When the gas-phase EI fragmentation pathway BH₃(AsH₃) + e⁻ → [BH₃]⁺ + AsH₃ + 2e⁻ is calculated with r2SCAN-D4//ωB97X-D3(BJ) (remark: not checked against measurements), the Eth (thermochemical, 0 K) is 12.47 eV.
We ran HSE06 on r2SCAN+rVV10 geometries on Ba:HfO₂ in the antipolar Pbca phase, 3.12 cation% Ba, with compensating V_O on 1.56% of O sites (in-plane lattice fixed to the polar phase's (001) plane at -1% biaxial strain, most stable orientation of this phase, one Hf₃₁BaO₆₃ special quasirandom structure) (remark: not checked against measurements) and found that its relative energy with respect to the ferroelectric Pca2_1 film is -22.7 meV per formula unit.
We ran HSE06 on the Σ41 (540)[001] symmetric tilt grain boundary in diamond-cubic Si (remark: not checked against measurements; may depend on the cell's size) and found that its work of separation, W_sep is 2.76 J/m^2.
We ran TASK on r2SCAN+rVV10 geometries on 2H-MoSe2 (P63/mmc) with P on 2.08% of the Se sites (6.7×10²⁰ cm⁻³) (bulk layered crystal, periodic array of neutral dopants, at the undoped r2SCAN+rVV10 lattice, no spin-orbit coupling) (remark: not checked against measurements) and found that its free-hole-to-acceptor ratio p/NA is 1.
We ran PBEsol at r2SCAN's lattice on a vacancy of Si next to interstitial H in HfSiO4 (space group I41/amd) (charge -3, C1 but nearly Cs symmetry, local vibrational mode: the only one, mainly a stretch of O-H) and found that its harm. freq. is 3060 cm-1.
We ran LAK on r2SCAN geometries on an O atom (neighbours Ga at 1.78 Å (which has 4 O), Zn at 1.94 Å (4 O), Zn at 2.00 Å (3 O); 2.73 Å from the defect) at an O vacancy holding one H (charge +1; as H on metal; the missing O was bonded to 1 In, 1 Ga and 2 Zn; nearest metals Zn at 1.6 Å, In at 2.2 Å, Zn at 2.6 Å, Ga at 3.1 Å and In at 3.4 Å) in non-crystalline InGaZnO₄ formed by cooling at 270 kelvin per picosecond (remark: such values missed their lab check; a learned potential made the glass; includes a lasting rearrangement of the glass) and found that its ¹⁷O NMR quadrupolar coupling parameter C_Q is 4.12 MHz and its EFG asymmetry parameter η is 0.62.
We ran CCSD(T)//ωB97X-D3(BJ) on the gas-phase dissociative electron attachment e⁻ + SiF2(OSiH3) → SiF2⁻ + SiH3O (remark: not checked against measurements) and found that its Eth (thermochemical, 0 K) is 3.43 eV.
We ran PBEsol on Co at the Al position (Co_Al) in B2 AlNi (remark: not checked against measurements) and found that its relaxation volume ΔV_rel is -2.9 Å3, its local moment of the impurity atom is 1.2 Bohr magnetons, its defect-induced change in total magnetic moment is 1.5 Bohr magnetons, its rate of change of formation energy with (001) in-plane biaxial tensile strain is 22 meV/% and its ∂E_form/∂ε for [100] uniaxial loading with free lateral relaxation, tensile strain positive is 7 meV/%.
When gaseous AlMe(OEt) (name: ethoxo(methyl)aluminium) is calculated with binary-encounter-Bethe (BEB) theory on Hartree-Fock orbitals with an ωB97M-V threshold (remark: not checked against measurements), the 50 eV total electron ionisation (EI) cross-section is 12.4 Å², the 70 eV total electron ionisation (EI) cross-section is 13.0 Å², the 100 eV total electron ionisation (EI) cross-section is 12.6 Å², the 200 eV total electron ionisation (EI) cross-section is 9.92 Å², the 500 eV total electron ionisation (EI) cross-section is 5.78 Å² and the 1000 eV total electron ionisation (EI) cross-section is 3.50 Å².
When the gas-phase reaction [Lu(NEtMe)3]2 → 2 Lu(NEtMe)3 is calculated with r2SCAN-D4//PBE0-D3(BJ) (remark: not checked against measurements), the ΔH_298K of dissociation is 244.1 kJ mol⁻¹.
We ran transition-state theory on HSE06-D3(BJ)//r2SCAN+rVV10 on the reaction O-H* + GeCl4 → O-GeCl3* + HCl on amorphous SiO₂ surface with an OH density of 4.1 nm⁻² (1.45 nm² surface unit cell, gas-phase pressure of 10 Pa) (remark: r2SCAN+rVV10 missed its lab check on sticking probabilities; a higher saddle may lie on the way; one patch of a glass that a learned potential made; the adsorbed and transition states count from slightly different forms of the surface; the slab has a lower form) and found that its Arrhenius activation energy of the reaction from the adsorbed state at 250 °C is 1.08 eV and its common logarithm of the forward reaction rate coefficient (per second, from the adsorbed state) at 250 °C is 1.1.
We ran LAK on r2SCAN geometries on an In atom (bonded to 5 O; to 6 O without the defect; 2.71 Å from the defect) at an O vacancy (charge 0; the missing O was bonded to 3 In and 1 Ga; nearest metals In at 1.7 Å, In at 2.0 Å, Ga at 2.2 Å, In at 2.7 Å and Ga at 3.3 Å) in non-crystalline In-Ga oxide of metal composition In:Ga = 2:1 (remark: such values missed their lab check, which had only other elements; a learned potential made the glass; includes a lasting rearrangement of the glass) and found that its ¹¹⁵In quadrupole coupling C_Q (eQV_zz/h) is 246 MHz.
When SiBrN(CH₃)₂(ads) → N(CH₃)₂(ads) + SiBr(ads) on TaSi₂(101̄2) with Si termination is calculated with RPBE//rev-vdW-DF2, the activation barrier relative to the adsorbed reactant is 0.30 eV.
We ran r2SCAN+rVV10 on a free-standing (110) film of 6 cation layers cut from tetragonal (P42/nmc) Hf0.5Zr0.5O2 (indexed on a 3.6 × 3.6 × 5.2 Å cell, Hf and Zr in alternate planes, with 2 NH3 taken up on each face per 26 Å² cell) (remark: not checked against measurements; it may have no barrier to the lower form; only metastable) and found that its average nearest-neighbour bond length in cation plane 1 counted inwards from the surface (mean of upper and lower faces) is 2.172 Å, its average nearest-neighbour bond length in cation plane 2 counted inwards from the surface (mean of upper and lower faces) is 2.144 Å and its average nearest-neighbour bond length in cation plane 3 counted inwards from the surface (mean of upper and lower faces) is 2.152 Å.
When Ni at the (11-22)[1-100] symmetric tilt grain boundary in hcp Ru (one solute atom per 0.95 nm²) is calculated with r²SCAN (remark: only its sign was checked against measurements; the host has moments that may be an artifact), the Rice-Wang ΔW_sep per solute, most favorable free-surface site on either side of the fracture (< 0 embrittling) is -0.56 eV and the ΔW_sep per unit area with the solute on its preferred fracture surface, at the most stable site is -0.09 J/m^2.
When an isolated In adatom on the clean (001) surface of tetragonal β-Mo₂N-type W₂N (unreacted adsorbed state) is calculated with RPBE (remark: the same calculation in r2SCAN+rVV10 missed its lab check; the surface is metastable, as it has a lower form), the E_bind vs. free atom (> 0 if bound) is 2.50 eV.
We ran transition-state theory with Eckart tunneling on CCSD(T)//ωB97X-D3(BJ) on gas-phase abstraction from WCl₅ by CH₃ to form WCl₄ and CH₃Cl (remark: not checked against measurements; strong spin-orbit coupling is left out; its basis overbinds saddles with such heavy atoms, so the barrier is probably too low) and found that its log10 of the high-pressure-limit rate constant (cm³ molecule⁻¹ s⁻¹) at 100 °C is -14.5, its log10 of the high-pressure-limit rate constant (cm³ molecule⁻¹ s⁻¹) at 200 °C is -14.0, its log10 of the high-pressure-limit rate constant (cm³ molecule⁻¹ s⁻¹) at 300 °C is -13.6 and its log10 of the high-pressure-limit rate constant (cm³ molecule⁻¹ s⁻¹) at 400 °C is -13.3.
When As on O's site in monoclinic HfO2 (space group P21/c) (on the O site with 4 Hf neighbours at a mean 2.20 Å, net spin 0 μB at charge +3 and 1 μB at charge +2, in a metastable form at charge +2) is calculated with DD-r2SCAN (remark: it has rearranged away from the named sites; one charge is never the lowest (negative U); the host also self-traps holes; such barriers missed their lab check, and real ones can be far lower), the hole capture barrier Eb (classical, CCD, initial charge state q = +2) is 0.97 eV and the Marcus hole-capture barrier, q = +2 is 0.78 eV.
We ran scalar-relativistic MP2 on a pair of neutral Nb and Re atoms in vacuum (lowest-energy electronic solution found, head-on encounter, energy as ECM) (remark: not checked against measurements; lacks spin-orbit coupling, which matters here; less sure, as one determinant describes the pair poorly; far from CCSD(T), as second order isn't enough) and found that its closest-approach distance at 1 eV is 1.555 Å, its closest-approach distance at 3 eV is 1.535 Å, its closest-approach distance at 10 eV is 1.472 Å and its closest-approach distance at 30 eV is 1.343 Å.
When gaseous GaH2(OSiMe3) (name: dihydrido(trimethylsiloxo)gallium) is calculated with r2SCAN-D4//ωB97X-D3(BJ) (remark: not checked against measurements), the vertical ionization energy is 9.27 eV, the adiabatic ionisation energy is 8.65 eV, the adiabatic electron affinity (AEA) is 0.56 eV and the anion vertical detachment energy is 1.57 eV.
We ran ωB97M-V//ωB97X-D3(BJ) on the gas-phase dissociative electron attachment e⁻ + Co(iPr-amd) → Co + iPr-amd⁻ (iPr-amd: N,N'-diisopropylacetamidinato) (remark: not checked against measurements) and found that its Eth (thermochemical, 0 K) is 1.37 eV.
When polar orthorhombic HfO₂ (No. 29) with 9.38% of the anions replaced by N and 4.69% of the O sites vacant to balance charge (no external stress, supercell composition Hf₃₂O₅₅N₆) is calculated with r2SCAN+rVV10, the crystal density is 10.409 g cm⁻³ and the effective polar phonon frequency is 295 cm-1.
We ran rev-vdW-DF2 on SiFCH₃(ads) → CH₃(ads) + SiF(ads) on Mo₃Si(110) with Si termination and found that its length of the breaking C-Si bond in the transition state is 2.15 Å, its magnitude of the TS imaginary frequency with the slab atoms held fixed is 237 cm-1, its net charge on the adsorbate at the saddle point (Bader partitioning) is -0.40 e and its zero-point vibrational energy correction to the forward reaction barrier is -0.04 eV.
When the gas-phase reaction AsMe2(SiMe3) → AsMe2 + SiMe3 is calculated with PBE0-D3(BJ), the bond dissociation energy at 298 K (as an enthalpy) is 268.8 kJ mol⁻¹ and the ΔS of reaction at T = 298 K and p = 1 bar is 176 J/(mol K).